| Compound | Space group | System | Theory | Remark | Result |
|---|---|---|---|---|---|
| D022 VAl3 | I4/mmm | - | WC | doubtful: the average over energy may be far from the value at the Fermi level itself, and can even change the other way | density of states within about 0.4 eV of the Fermi energy 0.296 states/eV per atom |
| InGa3AlSb5 | Cm | (010) face, 8.8 Å film | DFT (r2SCAN) | - | surface energy γ 0.54 J m-2 |
| Fe14GaGe | Cmmm | - | DFT (PBEsol) | - | density of states within about 0.4 eV of the Fermi energy 0.932 states/eV per atom; spin polarisation in the vicinity of the Fermi level 1.41 %; largest single-site spin moment (m_max) 2.348 Bohr magnetons |
| CaPtAl | Pbcm | - | r²SCAN+SOC | - | density of states within about 0.4 eV of the Fermi energy 0.422 states/eV per atom |
| NaLiPo | P4/nmm | Sb substituting for Po, 1 in 8 | hybrid DFT (HSE06) | doubtful | net spin magnetic moment per cell 1 Bohr magnetons; largest single-site spin moment (m_max) 0.356 Bohr magnetons |
| Mg7In | Fm-3m | neutral In vacancy, 64-atom cell | DFT (r2SCAN) | - | average outward breathing displacement of the defect's nearest neighbours 0.009 Å; displacement d_max of the most displaced host atom 0.016 Å |
| Sr2Pt3Zn6 | P-62m | (10-10) face, 13.3 Å film | DFT (PBEsol) | - | theoretical band gap 0.00 eV |
| Mg2AgInTe4 | I-42m | Si substituting for In, 1 in 4 | DFT (PBEsol) | - | substitution energy 1.63 eV |
| K3InP2 | C2/c | Te substituting for P, 1 in 8 | hybrid DFT (HSE06) | - | theoretical widest band gap in the vicinity of the Fermi level 1.306 eV; theoretical HOMO-LUMO gap 0.000 eV |
| BaCoS2O8 | C2/m | neutral Co interstitial, 36-atom cell | DFT (r2SCAN) | - | net spin magnetic moment per cell 10 Bohr magnetons; largest single-site spin moment (m_max) 2.384 Bohr magnetons |
| La8As3PSe4 | R-3m | neutral antisite P on the As sublattice, 32-atom cell | DFT (PBEsol) | - | density of states within about 0.4 eV of the Fermi energy 0.428 states/eV per atom |
| Mg2GaAl2 | P2/m | (001) face, 13.8 Å film | DFT (PBEsol) | - | density of states within about 0.2 eV of the Fermi energy 0.549 states/eV per atom |